1. C19H14Cl3N2ORh (space group P-1): r²SCAN+rVV10 2p-projected electron count per N site in the occupied bands 3.5, centre of gravity of the occupied N 2p states with respect to the top of the valence band -4.51 eV, 1s-projected electron count per H site in the occupied bands 0.7, centre of gravity of the occupied H 1s states with respect to the top of the valence band -5.99 eV, 4d-projected electron count per Rh site in the occupied bands 7.9, centre of gravity of the occupied Rh 4d states with respect to the top of the valence band -1.64 eV
2. Zr6CuSe2 (space group P-62m): DFT (r2SCAN) 4d-projected electron count per Zr site in the occupied bands 3.2, normalized first moment of the occupied Zr 4d projected density of states about EF -1.79 eV, 3d-projected electron count per Cu site in the occupied bands 9.5, normalized first moment of the occupied Cu 3d projected density of states about EF -3.77 eV, 4p-projected electron count per Se site in the occupied bands 4.4, normalized first moment of the occupied Se 4p projected density of states about EF -5.61 eV
3. Ti2TaSn (space group No. 63): DFT (r2SCAN) 5p-projected electron count per Sn site in the occupied bands 3.2, normalized first moment of the occupied Sn 5p projected density of states about EF -3.16 eV
4. CoNiZnGe (space group F-43m): DFT (r2SCAN) 4s-projected electron count per Ge site in the occupied bands 1.5, normalized first moment of the occupied Ge 4s projected density of states about EF -10.18 eV, 4p-projected electron count per Ge site in the occupied bands 3.5, normalized first moment of the occupied Ge 4p projected density of states about EF -4.89 eV
5. PbTi(PO4)2 (space group No. 15): DFT (r2SCAN) 6s-projected electron count per Pb site in the occupied bands 1.9, centre of gravity of the occupied Pb 6s states with respect to the top of the valence band -4.82 eV, 6p-projected electron count per Pb site in the occupied bands 0.8, centre of gravity of the occupied Pb 6p states with respect to the top of the valence band -3.13 eV, 3d-projected electron count per Ti site in the occupied bands 1.9, centre of gravity of the occupied Ti 3d states with respect to the top of the valence band -3.94 eV
6. CoCrTe2 (space group P21/c): r²SCAN+rVV10 3d-projected electron count per Co site in the occupied bands 7.8, normalized first moment of the occupied Co 3d projected density of states about EF -2.64 eV, 3d-projected electron count per Cr site in the occupied bands 5.0, normalized first moment of the occupied Cr 3d projected density of states about EF -2.08 eV, 5s-projected electron count per Te site in the occupied bands 1.8, normalized first moment of the occupied Te 5s projected density of states about EF -11.57 eV
7. La2Pd8Sb (space group No. 38): DFT (r2SCAN) 5s-projected electron count per Sb site in the occupied bands 1.5, normalized first moment of the occupied Sb 5s projected density of states about EF -10.44 eV, 5p-projected electron count per Sb site in the occupied bands 3.4, normalized first moment of the occupied Sb 5p projected density of states about EF -3.91 eV
8. SrPd4GaSn2 (space group R-3m): DFT (r2SCAN) 5s-projected electron count per Sn site in the occupied bands 1.4, normalized first moment of the occupied Sn 5s projected density of states about EF -7.71 eV, 5p-projected electron count per Sn site in the occupied bands 2.8, normalized first moment of the occupied Sn 5p projected density of states about EF -3.05 eV
9. Ru2CrGa (space group No. 123): DFT (r2SCAN) 4p-projected electron count per Ga site in the occupied bands 2.1, normalized first moment of the occupied Ga 4p projected density of states about EF -4.02 eV
10. tarbuttite (zinc hydroxyphosphate): DFT (r2SCAN) 2p-projected electron count per O site in the occupied bands 5.2, centre of gravity of the occupied O 2p states with respect to the top of the valence band -3.18 eV
11. La3CuGe (space group C2/m): DFT (r2SCAN) 4s-projected electron count per Ge site in the occupied bands 1.4, normalized first moment of the occupied Ge 4s projected density of states about EF -7.81 eV, 4p-projected electron count per Ge site in the occupied bands 2.9, normalized first moment of the occupied Ge 4p projected density of states about EF -1.65 eV
12. RbKAu2Te2 (space group No. 164): r²SCAN+rVV10 4p-projected electron count per Rb site in the occupied bands 6.0, normalized first moment of the occupied Rb 4p projected density of states about EF -11.92 eV, 3p-projected electron count per K site in the occupied bands 6.0, normalized first moment of the occupied K 3p projected density of states about EF -14.64 eV, 5d-projected electron count per Au site in the occupied bands 9.8, normalized first moment of the occupied Au 5d projected density of states about EF -4.39 eV
13. YRuBN (space group No. 129): DFT (r2SCAN) 2p-projected electron count per N site in the occupied bands 4.1, normalized first moment of the occupied N 2p projected density of states about EF -4.46 eV
14. Sc4Bi2SbSe (space group No. 10): r²SCAN+rVV10 5s-projected electron count per Sb site in the occupied bands 1.6, normalized first moment of the occupied Sb 5s projected density of states about EF -10.03 eV, 5p-projected electron count per Sb site in the occupied bands 4.0, normalized first moment of the occupied Sb 5p projected density of states about EF -3.12 eV, 4p-projected electron count per Se site in the occupied bands 4.8, normalized first moment of the occupied Se 4p projected density of states about EF -4.87 eV
15. Li2MoBr6 (space group No. 148): r²SCAN+U+rVV10 4d-projected electron count per Mo site in the occupied bands 4.5, centre of gravity of the occupied Mo 4d states with respect to the top of the valence band -3.07 eV, 4p-projected electron count per Br site in the occupied bands 5.4, centre of gravity of the occupied Br 4p states with respect to the top of the valence band -1.83 eV
16. MgPtAu4 (space group No. 15): DFT (r2SCAN) 5d-projected electron count per Pt site in the occupied bands 9.3, normalized first moment of the occupied Pt 5d projected density of states about EF -2.64 eV, 5d-projected electron count per Au site in the occupied bands 9.8, normalized first moment of the occupied Au 5d projected density of states about EF -4.60 eV
17. lanthanum metaphosphate (space group No. 20): DFT (r2SCAN) 2p-projected electron count per O site in the occupied bands 4.9, centre of gravity of the occupied O 2p states with respect to the top of the valence band -2.90 eV
18. Ba2SrY2Cu2PtO10 (space group No. 12): r²SCAN+U 5d-projected electron count per Pt site in the occupied bands 7.7, centre of gravity of the occupied Pt 5d states with respect to the top of the valence band -3.78 eV, 2p-projected electron count per O site in the occupied bands 5.1, centre of gravity of the occupied O 2p states with respect to the top of the valence band -2.51 eV
19. Ba2Pd6Sb (space group No. 12): DFT (r2SCAN) 5p-projected electron count per Sb site in the occupied bands 3.6, normalized first moment of the occupied Sb 5p projected density of states about EF -3.66 eV
20. SnTaV2O8 (space group Cmmm): r²SCAN+U 5s-projected electron count per Sn site in the occupied bands 0.6, normalized first moment of the occupied Sn 5s projected density of states about EF -8.44 eV, 5p-projected electron count per Sn site in the occupied bands 0.8, normalized first moment of the occupied Sn 5p projected density of states about EF -6.12 eV, 5d-projected electron count per Ta site in the occupied bands 2.2, normalized first moment of the occupied Ta 5d projected density of states about EF -5.88 eV
21. Al2SnTe (space group No. 122): r²SCAN+rVV10 3p-projected electron count per Al site in the occupied bands 1.9, 5s-projected electron count per Sn site in the occupied bands 1.2, centre of gravity of the occupied Sn 5s states with respect to the top of the valence band -7.31 eV, 5p-projected electron count per Sn site in the occupied bands 3.0, centre of gravity of the occupied Sn 5p states with respect to the top of the valence band -1.89 eV, 5s-projected electron count per Te site in the occupied bands 1.6
22. KCu2VCl8 (space group P-1): r²SCAN+rVV10 3p-projected electron count per K site in the occupied bands 6.0, centre of gravity of the occupied K 3p states with respect to the top of the valence band -12.81 eV, 3d-projected electron count per Cu site in the occupied bands 9.5, centre of gravity of the occupied Cu 3d states with respect to the top of the valence band -1.66 eV, 3d-projected electron count per V site in the occupied bands 3.4, centre of gravity of the occupied V 3d states with respect to the top of the valence band -3.18 eV
23. AgRhSnS3 (space group Cmcm): DFT (r2SCAN) 5p-projected electron count per Sn site in the occupied bands 2.1, 3p-projected electron count per S site in the occupied bands 4.5, normalized first moment of the occupied S 3p projected density of states about EF -3.48 eV
24. potassium phosphide (space group No. 194): r²SCAN+rVV10 3p-projected electron count per K site in the occupied bands 6.0, centre of gravity of the occupied K 3p states with respect to the top of the valence band -14.75 eV, 3p-projected electron count per P site in the occupied bands 4.8, centre of gravity of the occupied P 3p states with respect to the top of the valence band -0.35 eV
25. La2Cu2O2TeS (space group No. 99): DFT (r2SCAN) 2p-projected electron count per O site in the occupied bands 4.7, centre of gravity of the occupied O 2p states with respect to the top of the valence band -3.85 eV, 5s-projected electron count per Te site in the occupied bands 1.7, centre of gravity of the occupied Te 5s states with respect to the top of the valence band -11.59 eV, 5p-projected electron count per Te site in the occupied bands 4.8, centre of gravity of the occupied Te 5p states with respect to the top of the valence band -3.04 eV
26. Cs2Np2(PO4)F7 (space group No. 14): r²SCAN+U 5p-projected electron count per Cs site in the occupied bands 5.9, centre of gravity of the occupied Cs 5p states with respect to the top of the valence band -6.37 eV, 6d-projected electron count per Np site in the occupied bands 1.2, centre of gravity of the occupied Np 6d states with respect to the top of the valence band -4.59 eV, 5f-projected electron count per Np site in the occupied bands 3.6, centre of gravity of the occupied Np 5f states with respect to the top of the valence band -1.00 eV
27. BaCu(CO3)F2 (space group No. 176): r²SCAN+U 2p-projected electron count per O site in the occupied bands 4.9, centre of gravity of the occupied O 2p states with respect to the top of the valence band -3.56 eV, 2p-projected electron count per F site in the occupied bands 5.8, centre of gravity of the occupied F 2p states with respect to the top of the valence band -3.26 eV
28. Sr2PtAu3Ge4 (space group No. 115): DFT (r2SCAN) 4p-projected electron count per Ge site in the occupied bands 3.1, normalized first moment of the occupied Ge 4p projected density of states about EF -3.40 eV
29. Rb3Li2NpCl9 (space group No. 164): r²SCAN+U 4p-projected electron count per Rb site in the occupied bands 6.0, centre of gravity of the occupied Rb 4p states with respect to the top of the valence band -9.09 eV, 6d-projected electron count per Np site in the occupied bands 2.2, 5f-projected electron count per Np site in the occupied bands 3.8, centre of gravity of the occupied Np 5f states with respect to the top of the valence band -1.13 eV, 3p-projected electron count per Cl site in the occupied bands 5.6
30. RbGaZrCl6 (space group No. 163): r²SCAN+rVV10 3p-projected electron count per Cl site in the occupied bands 5.4, centre of gravity of the occupied Cl 3p states with respect to the top of the valence band -2.45 eV
31. C10H14N3O8P (space group No. 2): r²SCAN+rVV10 2p-projected electron count per C site in the occupied bands 2.9, centre of gravity of the occupied C 2p states with respect to the top of the valence band -4.74 eV, 1s-projected electron count per H site in the occupied bands 0.6, centre of gravity of the occupied H 1s states with respect to the top of the valence band -4.97 eV, 3p-projected electron count per P site in the occupied bands 2.1, centre of gravity of the occupied P 3p states with respect to the top of the valence band -4.23 eV
32. Ba2SnS5 (space group No. 14): r²SCAN+rVV10 5p-projected electron count per Ba site in the occupied bands 6.0, centre of gravity of the occupied Ba 5p states with respect to the top of the valence band -11.96 eV, 5s-projected electron count per Sn site in the occupied bands 1.2, centre of gravity of the occupied Sn 5s states with respect to the top of the valence band -8.22 eV, 5p-projected electron count per Sn site in the occupied bands 2.0, 3p-projected electron count per S site in the occupied bands 4.9